First-principles data

Q: What does DFT (LDA) give for Cs2RuBr5Cl in I4mm (remark: doubtful: it includes the strain energy of another functional's geometry)?
A: The Cs₂RuBr₆–Cs₂RuCl₆ mixing energy (Fm-3m endmembers as reference) is 10.73 meV per atom.